Calculated properties

- tetragonal P42/nmc HfO₂ with Gd and Ta substituting 3.12% and 3.12% of the cations, respectively, fully relaxed Hf₃₀GdTaO₆₄ supercell, one special quasi-random structure: HSE06 (remark: not checked against measurements; the tetragonal cell is distorted, and is tetragonal only on average; 4f levels left out) calculated energy band gap (counting any defect levels) 5.7 eV
- Bi on Mo's site in free-standing monolayer 2H-MoS2: HSE06 (remark: a lower bound, as the guest's own compounds aren't counted; not checked against measurements) zero-charge defect formation energy, molybdenum-rich growth conditions, solid Bi as reference phase 6.98 eV, zero-charge defect formation energy, sulfur-rich growth conditions, solid Bi as reference phase 4.06 eV
- aqueous half-reaction [SnCl2(OH)4]²⁻ + 2 H⁺ + 2 e⁻ ⇌ [SnCl2(OH)2]²⁻ + 2 H2O: ωB97M-V/C-PCM//B3LYP-D4 with no outer waters (remark: the same calculation in ωB97M-V/SMD missed its lab check) standard reduction potential E° versus the standard hydrogen electrode 0.22 V
- wurtzite AlN with Gd on 4.17% of the cation sites, stress-free, one quasi-random Al46Gd2N48 cell: LDA (remark: not checked against measurements) unit-cell edge length a 3.118 Å, c-axis length 4.978 Å
- H/Si(100)-(2×1) (1 ML, one H per dimer atom), Nb atom (bonded to H and 5 Cl) of intact adsorbed NbCl5, θ = 0.85 nm⁻²: r2SCAN on r2SCAN+rVV10 geometries Nb Bader charge (ground state) 2.35 e
- (101) face of alpha-cristobalite SiO₂ with 2.4 O-bound trimethylsilyl groups and 2.4 OH groups per square nanometre, surface C atom (bonded to 3 H, and to F of the adsorbate; 1.5 Å above the adsorbate-free surface's top heavy atom) beside reacted ClF3 (split into CH3Cl (with CH3 from the slab, with no bond to the surface), CH3F (with CH3 from the slab, with no bond to the surface) and 2 × F (on Si)), θ = 0.61 nm⁻²: r2SCAN+rVV10 (remark: one of several forms of this termination; other products may be lower) bond distance R(C–H) 1.09 Å, C(surface)-F(adsorbate) bond distance 1.40 Å
- stack of 3 H-MoTe₂ monolayers arranged as AbA CaC AbA, notation starts at the bottom, capitals mark anions, charge added by symmetric dual gating, carriers thermalized at 300 K, structure kept fixed: r2SCAN+rVV10 (remark: not checked against measurements; rough if the carriers fill a light pocket) Fermi level relative to the valence band maximum at a hole density of 3×10¹³ cm⁻² 0 meV, Fermi level relative to the valence band maximum at a hole density of 1×10¹³ cm⁻² 35 meV, Fermi level relative to the valence band maximum at a hole density of 0.3×10¹³ cm⁻² 64 meV, Fermi level relative to the conduction band minimum at an electron density of 0.3×10¹³ cm⁻² -83 meV, Fermi level relative to the conduction band minimum at an electron density of 1×10¹³ cm⁻² -50 meV, Fermi level relative to the conduction band minimum at an electron density of 3×10¹³ cm⁻² -20 meV
- SiGe (F-43m) with Al on 0.926% of the Si sites (2.2×10²⁰ cm⁻³), ordered alloy, periodic array of neutral dopants, at the undoped r2SCAN lattice, no spin-orbit coupling: LAK on r2SCAN geometries (remark: not checked against measurements) Fermi level penetration into the valence band (rigid bands of the pure host, same hole density) 0.134 eV, N(E_F) of the undoped host with rigid bands at the same hole concentration 2.5e+21 per eV per cm³
- aqueous cleavage of the Si-O bond of SiF3-OSO2OH (a cluster model of SiO2 in sulfuric acid) by water (helped by H3PO4), plus 3 explicit H2O, etchant conc. 1 M, proceeding associatively: r2SCAN-D4/SMD//B3LYP-D4 (remark: this method missed its lab check; the change with temperature is unreliable; a lower path may exist) log10 of the Eyring rate constant per bond (s⁻¹) at 80 °C and 1 M etchant 8.0, log10 of the Eyring rate constant per bond (s⁻¹) at 160 °C and 1 M etchant 9.1
- amorphous In-Ga-Zn oxide (In:Ga:Zn = 2:1:2), O atom (bonded to 1 In, 1 Ga and 2 Zn at 1.88 to 2.16 Å), defect-free, quenched sample 4: r2SCAN with semicore states (remark: such values missed their lab check; a learned potential made the glass) ¹⁷O C_Q 1.88 MHz
- CH₃NCNCH₃ adsorbed on Cl-precovered (5.4 nm⁻²) Si-terminated CoSi₂(111), 1.12 nm² surface supercell: r2SCAN+rVV10//rev-vdW-DF2 (remark: the same calculation in rev-vdW-DF2 missed its lab check on clean surfaces; the surface itself rearranges; the layer has a lower arrangement that the search missed) chemisorption or physisorption energy (negative if bound) -3.94 eV, adsorption energy penalty vs. the clean surface (positive = weaker binding) -1.12 eV
- ethylenediamine-assisted hydrolysis of the Si–O bond in SiF₃-OSi(OH)₃ (SiO₂ cluster model) in aqueous solution, plus 3 explicit H2O, etchant conc. 1 M, proceeding associatively: PBE0-D3(BJ)/SMD//B3LYP-D4 (remark: this method missed its lab check; the change with temperature is unreliable) log10 of the Eyring rate constant per bond (s⁻¹) at 80 °C and 1 M etchant 5.9
- reaction CHCl(g) + e⁻ → CCl⁺(g) + H⁻(g) + e⁻: ωB97M-V//ωB97X-D3(BJ) (remark: not checked against measurements; a ground state's spin is unsure) thermochemical threshold at 0 K 11.40 eV
- F + Tl system (two neutral atoms in free space), lowest electronic state found, relative to the separated-atom limit: scalar-relativistic LDA (remark: not checked against measurements; lacks spin-orbit coupling, which matters here) interaction energy ΔE_int at 0.9 Å 133.8 eV, interaction energy ΔE_int at 1 Å 83.31 eV, interaction energy ΔE_int at 1.1 Å 50.94 eV, interaction energy ΔE_int at 1.2 Å 29.40 eV, interaction energy ΔE_int at 1.3 Å 15.51 eV, interaction energy ΔE_int at 1.4 Å 6.717 eV
- ordered Hf₀.₅Zr₀.₅O₂ (space group #7), H-H pair (Hᵢ–Hᵢ), polar orthorhombic phase, Hf and Zr in alternate (001) planes, charge -2, atom: O with 2 Hf at 2.05 to 2.44 Å, 2 Zr at 2.09 to 2.33 Å and 2 O at 2.45 to 2.50 Å, 2.2 Å from the defect: PBEsol ΔSCF on r2SCAN geometries (remark: such values missed their lab check) O 1s core-level shift relative to the same site in the perfect crystal -0.41 eV, O 1s binding energy minus its site-averaged value in the defect-free lattice -0.63 eV
- ligand redistribution MoI₄(g) + Al(CH₃)₂Cl(g) → MoClI₃(g) + Al(CH₃)₂I(g): collision-limit rate theory on PW6B95-D3(BJ)//ωB97X-D3(BJ) (remark: not checked against measurements; no saddle was found, and the real rate may be far lower) log10 k_∞ at 100 °C (upper limit, k_∞ in cm³ molecule⁻¹ s⁻¹) -12.2, log10 k_∞ at 200 °C (upper limit, k_∞ in cm³ molecule⁻¹ s⁻¹) -11.4, log10 k_∞ at 300 °C (upper limit, k_∞ in cm³ molecule⁻¹ s⁻¹) -10.9, log10 k_∞ at 400 °C (upper limit, k_∞ in cm³ molecule⁻¹ s⁻¹) -10.6
- amorphous In-Ga-Zn oxide (In:Ga:Zn = 5:1:6), O atom (of a hydroxyl; neighbours In at 2.15 Å (which has 6 O), In at 2.19 Å (6 O), In at 2.37 Å (5 O); H at 0.971 Å; 0.97 Å from the defect) at interstitial H (charge +1; as a hydroxyl; nearest metals In at 2.6 Å, In at 2.6 Å, In at 2.7 Å, In at 2.8 Å and Zn at 3.5 Å): r2SCAN with a full core hole (remark: such values missed their lab check; a learned potential made the glass; includes a lasting rearrangement of the glass) O K-edge absorption onset shift relative to the same atom without the defect 2.12 eV, shift in the center of gravity of the O K-edge absorption relative to the same atom without the defect 1.23 eV
- a parallel bilayer of WS2 sliding from AbA BcB to AbA CaC stacking, at +4% biaxial strain, sites lettered from the bottom, anions in capitals: LDA (remark: not checked against measurements; the LDA lacks long-range dispersion) interlayer adhesion energy 12.63 meV Å⁻²
- regular arsenic-arsenic bond near the interface of Al₂O₃ with the arsenic-terminated (001) face of In₀.₅Ga₀.₅As, 1.2 Å into the In0.5Ga0.5As from interface 1, the upper As-terminated (001) face of In0.5Ga0.5As against Al2O3, total charge 0, reaction: among the atoms of As-As + HF, a step that breaks As-As, Al-O and F-H and forms As-As, As-H, Al-F and Al-F: RPBE (remark: one path at one site in one model; an end point may not be fully relaxed; the path dips below its start; not checked against measurements) reaction energy ΔE_r (E_FS − E_IS) -1.21 eV
- amorphous InGaZnO4, O atom (bonded to 2 In and 2 Zn; 3.19 Å from the defect) at an O vacancy (charge +2; the missing O was bonded to 2 Ga and 1 Zn; nearest metals Ga at 2.3 Å, Zn at 2.6 Å, Ga at 3.0 Å, Ga at 3.4 Å and Zn at 3.4 Å): r2SCAN (remark: such values missed their lab check; a learned potential made the glass) ¹⁷O C_Q 1.95 MHz, asymmetry parameter of the nuclear quadrupole interaction 0.76
- pentatitanium trisilicide (space group #193), W in an interstitial position (Wᵢ): PBEsol on r2SCAN geometries (remark: not checked against measurements; it pushes an atom of Si off its site) W defect formation energy (reference: elemental bulk W) 2.86 eV
- dissociative electron attachment to gas-phase RuOCl yielding RuCl⁻ + O: CCSD(T)//ωB97X-D3(BJ) (remark: not checked against measurements; some of this molecule's thresholds have a large triples correction; a ground state's spin is unsure) thermochemical threshold at 0 K 3.24 eV
- amorphous MgAl₂O₄ network, reaction Mg-O + H2O → Mg-OH + H-O of one molecule with one Mg-O bond, lowest of all such bonds tested: r2SCAN+rVV10 (remark: barely checked against measurements; a learned potential made the glass; probably about 0.2 eV too low, to judge by coupled cluster on molecules; the search is unsure in glasses with a metal; the molecule may have easier ways to react) barrier height ΔE‡ relative to the infinitely separated molecule and glass -0.33 eV
- amorphous indium-zinc oxide (1:1 In:Zn), O atom (bonded to 1 In and 3 Zn; 3.35 Å from the defect) at interstitial H (charge +1; as a hydroxyl; nearest metals Zn at 2.3 Å, Zn at 2.5 Å, In at 2.7 Å, Zn at 2.7 Å and In at 2.9 Å): LAK on r2SCAN geometries (remark: such values missed their lab check; a learned potential made the glass; includes a lasting rearrangement of the glass) ¹⁷O C_Q -1.73 MHz
- organosilicate glass (SiCOH) with one methyl group to three Si (modelled as Si30C10O55H30), one HCl molecule, at one cell's lowest site, centred 2.58 Å from the nearest atom of the undisturbed glass, closest contact H to O 1.78 Å: rev-vdW-DF2 on r2SCAN+rVV10 geometries (remark: not checked against measurements; the glass is a bond-switching model) solution energy E_sol (gas-phase reference, negative = bound) -0.42 eV
- bare W(110) surface, reaction HfI4 → HfI3* + I* at a full inhibitor layer of (dimethylamino)trimethylsilane (bound by SiMe3(NMe2) → SiC5H14N* + ½ H2; 2.0 per nm²), 1.48 nm² surface unit cell: rev-vdW-DF2//r2SCAN+rVV10 (remark: not checked against measurements; the inhibitors move aside, over an unknown barrier; the top may be a constrained point on the way into the layer) apparent barrier (transition state vs. separated reactants) -0.24 eV, inhibitor-induced shift in transition-state energy (inhibited minus uninhibited surface, each at its best site) 4.46 eV
- monoclinic ZrO₂ (P21/c) with uncompensated O vacancies on 6.25% of O sites, unstrained Zr₃₂O₆₀ supercell: r2SCAN+rVV10 (remark: not checked against measurements) mean static dielectric constant at fixed strain 20.5, average high-frequency dielectric constant ε_∞ 6.24, minimum principal value of the static relative permittivity tensor at fixed strain 16.6, intermediate principal component of the static permittivity tensor (clamped) 21.6, largest principal static ε_r at constant strain 23.1
- gas-phase dissociation Nb(NtBu)(OH)2 → Nb(NtBu)(OH) + OH: r2SCAN-D4//ωB97X-D3(BJ) (remark: not checked against measurements; a ground state's spin is unsure) 0 K bond dissociation energy 5.28 eV
- MoCoB (space group #62), r2SCAN-optimized geometry with lattice parameters b < a < c: r2SCAN + spin-orbit coupling + Boltzmann transport with a constant relaxation time (remark: the same calculation in r2SCAN missed its lab check on Hall coefficients for a constant mean free path) ordinary Hall effect (OHE) coefficient in a weak a-axis magnetic field at 295 K (negative for electrons) 9.78 ×10⁻¹⁰ m³/C, ordinary low-field Hall coefficient R_H for B ∥ b at 295 K (negative for electrons) 14.8 ×10⁻¹⁰ m³/C, low-field ordinary R_H (295 K, H ∥ c) -6.06 ×10⁻¹⁰ m³/C, orientation-averaged normal Hall coefficient at 295 K (low field, negative for n-type conduction) 6.17 ×10⁻¹⁰ m³/C
- zinc blende Si₀.₅Ge₀.₅, Se atom occupying a Si lattice site (SeSi), alloy with ordered site occupancy, spin-only moment 0 μ_B at charge state +2, 1 μ_B at charge state +1: HSE06 ΔQ in the one-dimensional configuration coordinate diagram (+2/+1) 0.61 amu^½ Å, maximum atomic displacement between charge states +2 and +1 0.02 Å
- interstitial O in a stack of monoclinic HfO2(001) between TaC(001) electrodes, 3.9 Å inside the electrode from interface 2, 7.5×10¹³ per cm²: HSE06 (remark: one site in one model; only its sign was checked against measurements) shift in electron barrier height (positive if the EWF increases) -0.01 eV
- solid Ga(C4H11N)(Me)Cl2 (C4H11N has SMILES CC(C)(C)N), molecular crystal, space group P212121, 4 formula units per primitive cell, hypothetical packing copied from the Al analogue: PBE0-D4//rev-vdW-DF2 (remark: the same calculation in rev-vdW-DF2 missed its lab check on differences between like compounds) static sublimation energy without vibrational contributions 114.4 kJ mol⁻¹, ΔH_subl at T = 298 K 109.0 kJ mol⁻¹, change in D4 dispersion energy on sublimation (static, gas minus crystal) 82.5 kJ mol⁻¹